Simulation summary

| crystal | case | theory | remark | result |
|---|---|---|---|---|
| the reaction Cu(hfac)(vtms)* → Cu(hfac)* + vtms* on Al-terminated θ-CuAl2(001) precovered with 5.5 C2H5 per nm² | 1.83 nm² cell, hfac: hexafluoroacetylacetonate, vtms: vinyltrimethylsilane, SiC5H12 | harmonic transition-state theory on optB88-vdW//rev-vdW-DF2 | the same calculation in rev-vdW-DF2 missed its lab check on clean surfaces' barriers; the surface itself rearranges; it may split as it lands; no saddle was found on the path; may be too fast, as any rise to the separated fragments isn't counted | log10(k_f/s⁻¹) at 200 °C 1.6; log10(k_f/s⁻¹) at 300 °C 4.0; log10(k_f/s⁻¹) at 400 °C 5.6 |
| hydroxylated monoclinic ZrO2(-111), with 4.5 bridging OH per nm² | reaction O-Zr(C5H5)(NMe2)2* + O3 → O-Zr(C5H5)(NMe2)(NMeCH2-OOOH)* (oxidant's insertion; following O-H* + ZrCp(NMe2)3 → O-Zr(C5H5)(NMe2)2* + HNMe2; the grafted Zr is bonded to two O of the surface), 1.33 nm² cell | r2SCAN+rVV10 | not checked against measurements; other bonds change too | reaction energy ΔE, separated reactants → product -2.75 eV |
| the reaction HCOOH* → HCOO* + H* on Mo(110) precovered with 7.1 CO per nm² | 1.12 nm² cell | harmonic transition-state theory on r2SCAN+rVV10//rev-vdW-DF2 | the same calculation in rev-vdW-DF2 missed its lab check on clean surfaces' barriers; the layer rearranges into a higher form than its reference, and a lower one may exist | log10(k_f/s⁻¹) at 200 °C 6.6; log10(k_f/s⁻¹) at 300 °C 7.8; log10(k_f/s⁻¹) at 400 °C 8.6; log10 k_b (s⁻¹ per site, unit coverages) at 300 °C -0.9 |
| clean InP(001)-(2×4) mixed-dimer reconstruction | reaction SbH3(g) → SbH2* + H* (dissociative adsorption; SbH2 goes to the In atom and H to the P atom) at the two atoms of one dimer (bare In and bare P), lateral cell size 2.77 nm² | HSE06-D3(BJ)//r2SCAN+rVV10 | its k-points omit Γ, so the gap may be too wide | calculated thin-slab E_g including surface states prior to reaction 1.69 eV; highest occupied orbital energy E_HOMO of the unreacted slab (vacuum level at zero) -4.76 eV; lowest unoccupied energy level of the starting slab with respect to vacuum -3.08 eV; calculated E_LUMO − E_HOMO of the thin slab in the TS configuration (surface states counted) 1.36 eV; calculated electronic gap of the thin slab model with its surface states after reaction and before any product desorbs 1.67 eV |
| gaseous TaCl | name: tantalum monochloride | binary-encounter-Bethe (BEB) theory on G0W0 levels//ωB97X-D3(BJ) | not checked against measurements; a ground state's spin is unsure | peak electron-impact total ionization cross section (TICS) 10.4 Å²; energy of the electron-impact ionisation cross-section maximum 56 eV |
| amorphous In-Ga-O with In:Ga = 1:5 | O atom (bonded to 3 Ga; 3.43 Å from the defect) at an O vacancy with one H 4.1 Å away (charge +1; as H on metal; the missing O was bonded to 3 Ga; the metals nearest to the vacant site are Ga at 2.2 Å, Ga at 2.6 Å, Ga at 2.9 Å, Ga at 3.1 Å and Ga at 3.1 Å) | r2SCAN | not checked against measurements; a learned potential made the glass; without the cell's charged background, about 0.2 eV higher per unit of positive charge; with the core hole its sign may differ | O 1s XPS binding energy shift (initial-state approximation) referenced to the mean of all O sites in the defect-free film 0.07 eV; defect-induced initial-state shift in the O 1s binding energy of the same atom 0.13 eV |
| diamond-cubic germanium | C_Ge–Fᵢ complex, at the measured lattice, charge -1, C2v symmetry, local vibrational mode: the 2nd highest of 3 | HSE06 | the cell may be too small | harmonic wavenumber for a supercell of 64 lattice sites with single-k-point sampling 562 cm^-1 |
| amorphous indium gallium zinc oxide with an atomic ratio of In:Ga:Zn = 1:2:1 | O atom (neighbours Ga at 1.80 Å (which has 4 O), Zn at 1.96 Å (3 O), Ga at 2.07 Å (6 O); 2.69 Å from the defect) at an O vacancy holding two H (charge 0; as two H on metals; the missing O was bonded to 2 Ga and 1 Zn; nearest metals Ga at 1.7 Å, Zn at 2.6 Å, Ga at 2.6 Å, Ga at 3.1 Å and Ga at 3.1 Å) | r2SCAN | such values missed their lab check; a learned potential made the glass; includes a lasting rearrangement of the glass | ¹⁷O quadrupolar coupling constant C_Q 5.45 MHz; EFG tensor asymmetry 0.54 |